Calculations on Ca2SnO4 (Pbam) (-1.5% biaxial strain in the (010) plane) with PET-MAD-S 1.6 (machine-learned potential) yield a strain energy of 4.190 meV per atom and an average in-plane normal stress (+ tensile, − compressive) of -3.483 GPa. Calculations on Pt₂Al₃ (#164) (ε_[0001] = +1.2%, uniaxial) with MEAM (force field) yield a strain energy of 1.710 meV per atom and a uniaxial tensile stress (negative in compression) of 2.750 GPa. With MACE-MPA-0 (machine-learned potential), we obtain for Fe₄PtPd (#216) (+2% axial strain along [001] at fixed cross-section) a strain energy of 4.020 meV per atom and a uniaxial tensile stress (negative in compression) of 4.795 GPa. With PET-MAD-S 1.6 (machine-learned potential), we obtain for Sn4CSi3 (Amm2) (-1% biaxial strain in the (001) plane) a strain energy of 1.487 meV per atom and an average in-plane normal stress (+ tensile, − compressive) of -0.993 GPa. With SevenNet-0 (machine-learned potential), we obtain for Hg₄SSe₂Te (#160) (+1.5% equibiaxial strain in (101̄0), other strain components zero) a strain energy of 3.745 meV per atom and an average in-plane normal stress (+ tensile, − compressive) of 1.237 GPa. With PET-OMAD-S (machine-learned potential), we obtain for Ni5CuGa4 (P4/mmm) (-2.4% biaxial strain in the (001) plane, other dimensions held) a strain energy of 14.45 meV per atom and an average in-plane normal stress (+ tensile, − compressive) of -8.766 GPa. Calculations on HgZn₃S₃Te (#160) (+1.6% equibiaxial strain in (0001), other strain components zero) with PBEsol yield a strain energy of 4.416 meV per atom and an average in-plane normal stress (+ tensile, − compressive) of 2.054 GPa. With LDA, we obtain for hexagonal La2O3 (P-3m1) (-2% biaxial strain in the (11-20) plane) a strain energy of 6.520 meV per atom and an average in-plane normal stress (+ tensile, − compressive) of -3.412 GPa.